HSE06 predicts that a (110) surface slab of Ti2NbSb (~10 Å thick, indexed on the ordered crystal's axes, outermost Sb replaced by Bi) has a work function of 4.20 eV.

r2SCAN gives the (110) orthorhombic La4GeP2 surface [Cmcm, orthorhombic] (t_film = 8.1 Å) a work function of 2.32 eV.

r2SCAN predicts that the (101) surface of V4Pt5Au [P4/mmm] (10.7 Å film) (remark: doubtful) has a work function of 4.49 eV.

HSEsol predicts that the (100) tetragonal SrMg2Zn2 surface [I4/mmm, tetragonal] (t_film = 13.3 Å) has a work function of 3.35 eV.

HSE12s predicts that the (100) surface of CaScTaIr2 [I-4m2] (8.7 Å film) has a work function of 3.41 eV.

r2SCAN gives a (100) surface slab of In8Se (about 11 Å thick, with iron in place of the outermost indium) (remark: doubtful) a work function of 4.29 eV.

LDA predicts that the (100) tetragonal RbCuCl3 surface [I4/mmm, tetragonal] (t_film = 10.2 Å) (remark: doubtful: the k-mesh, or the interpolation on it, may be too coarse) has a work function of 6.45 eV.

r²SCAN+rVV10 gives the (110) tetragonal CrIr5 surface [P4/mmm, tetragonal] (t_film = 5.7 Å) a work function of 5.30 eV.

HSE06 gives the (11-20) surface of Ti2TaNbC3 [R3m] (7.7 Å film) a work function of 3.36 eV.

TASK gives the (100) tetragonal SrIr2In2 surface [P4/nmm, tetragonal] (t_film = 6.7 Å) a work function of 3.25 eV.

PBEsol+SOC predicts that a (100) film of Ni2Si (about 8 Å thick, with Co for the outermost Ni) has a work function of 4.80 eV.

TM gives the (10-10) hexagonal HfNiGe surface [P63mc, hexagonal] (t_film = 10.6 Å) a work function of 4.89 eV.

LDA predicts that the (0001) rhombohedral Fe2Co3 surface [R-3m, rhombohedral] (t_film = 4.0 Å) has a work function of 4.65 eV.

LDA+SOC gives a (001) film of Sc3Zr2Co2 (about 15 Å thick (on the ordered crystal's own axes)) a work function of 2.93 eV.

PBEsol gives the (100) monoclinic RbAgGaF6 surface [C2, monoclinic] (t_film = 5.7 Å) a work function of 6.98 eV.

HSE06 gives the (11-20) rhombohedral Ti2ZrMoC4 surface [R3m, rhombohedral] (t_film = 7.8 Å) a work function of 3.64 eV.